Formula & Space group & Theory & Enthalpy of formation [eV/atom] & measured \\
\hline
trinickel boride (Ni$_3$B) & Pnma & DFT (r2SCAN) & -0.24 & formation enthalpy = -88.9 kJ/mol (orthorhombic, 298 K) \\
Sb4Te & P3m1 & r2SCAN+rVV10 & -0.01 & - \\